DFT results

formula  symmetry  case  method  result
ordered Mo₀.₂₅W₀.₇₅Se₂  -  2D form  PBEsol  ionization energy 5.19 eV
vacancy-ordered double perovskite rubidium hexachlorotellurate(IV)  -  (111) surface plane, 18.3-Å-thick slab  r2SCAN  mean distance to the nearest neighbour 2.771 Å; distance between the film's outermost nuclei 14.81 Å; shortest distance between two atoms 2.535 Å
BiInSb2Te6  Cm  sheet, 1 layer  PBE+D3(BJ)  cleavage energy 0.46 J/m²
In5P4Sb  R3m  (11-20) surface, 4.2 Å film  vdW-DF-cx  electron affinity 3.45 eV